Calculated properties

We ran PBEsol on Si: the Si(001) surface with 1 B, 1 P and 3 H added, and 1 Si removed, structure 93ce38 and found that its total energy change from the initial state is -1.54 eV. When HfO2: polar orthorhombic HfO2 with 2 O, 1 Zr and 2 H added, and 1 Hf removed, in charge state +2, structure 608dba is calculated with PBEsol, the total energy change from the initial state is -0.15 eV.